DFT results

free-standing (110) slab of cubic (Fm-3m) ZrO₂ with 5 cation layers, clean surface, symmetry-constrained by r²SCAN+rVV10 (remark: not checked against measurements; keeps its phase only while its symmetry is held; the k-mesh can miss a band edge) → ionisation energy (mean of both faces) 4.96 eV, electron affinity (mean of both faces) 1.73 eV, theoretical band gap (counting any surface states) 3.2 eV
Pca2_1 HfO₂ (110) slab in vacuum (8 cation layers), bulk P along [001], NH-substituted surfaces (1 O replaced per 36 Å² on each) by HSE06 on r²SCAN+rVV10 geometries (remark: not checked against measurements; sensitive to the arrangement of H; the k-mesh can miss a band edge) → ionisation energy (mean of both faces) 6.09 eV, electron affinity (mean of both faces) 1.31 eV, theoretical band gap (counting any surface states) 4.8 eV